rSCAN run on BiNbO₄ [Cmmm, no. 65] finished: CBM effective mass = 0.60 m0
optB86b-vdW run on SbPbAsO6 [P312] finished: CBM effective mass = 0.37 m0
rSCAN run on TlCuO [Cmcm, no. 63] finished: CBM effective mass = 0.15 m0
r2SCAN meta-GGA run on zinc-blende CuBr, +2% biaxial strain in (111), no Poisson relaxation finished: CBM effective mass = 0.19 m0; vs observed: unstrained CuBr (F-43m): electron mass = 0.28 m_e (from exciton shifts and reduced mass 0.23, exciton band shift ratio)
optB88-vdW run on Cs₂NaInCl₆ [Fm-3m, no. 225], +0.8% equibiaxial strain in (001) finished: CBM effective mass = 0.44 m0
rev-vdW-DF2 run on Sc₂Ge₂Se₅ [P-3m1, no. 164] finished: CBM effective mass = 0.24 m0
DFT (PBEsol) run on Li₂GaAlO₄ [C2/m, no. 12], -3% equibiaxial strain in (010) finished: CBM effective mass = 0.50 m0
PBE+SOC run on K₅NaS₃ [P-62m, no. 189] finished: CBM effective mass = 0.32 m0
DFT (PBEsol) run on MgLaScO4 [I4mm] finished: CBM effective mass = 0.63 m0
DFT (PBEsol) run on berlinite (AlPO4) [P3221] finished: CBM effective mass = 0.51 m0
r2SCAN+rVV10 run on Ga₄AlP₅ [R3m, no. 160] finished: CBM effective mass = 0.35 m0
DFT (PBEsol) run on LuScAl₂O₆ [P2₁/c, no. 14] finished: CBM effective mass = 0.41 m0
PBE+D3 run on 15R-SiC [R3m], +1.5% biaxial strain in the (0001) plane finished: CBM effective mass = 0.35 m0; vs observed: unstrained SiC (15R, R3m): electron mass = 1 m_e
RPBE run on CaSO₄ [F-43m, no. 216] finished: CBM effective mass = 0.70 m0
GLLB-SC run on Li2TaNbO6 [R3], -3% uniaxial strain along [0001] (remark: doubtful) finished: CBM effective mass = 1.87 m0
MS2 run on MgCdZnS3 [P3m1] finished: CBM effective mass = 0.21 m0